Simulation summary

Calculations on C₁₀H₁₈Cu₃N₄O₁₆P₄ in P1̄, triclinic with r²SCAN+rVV10 yield an average Bader charge of N of -1.35 e, an average Bader charge of H of 0.35 e, an average Bader charge of Cu of 1.29 e, an average Bader charge of C of 0.32 e, an average Bader charge of P of 3.63 e and an average Bader charge of O of -1.41 e.

With DFT (r2SCAN), we obtain for GdSb₂O₄Cl in P4/mmm, tetragonal a total magnetic moment per atom of 0.00 μB/atom.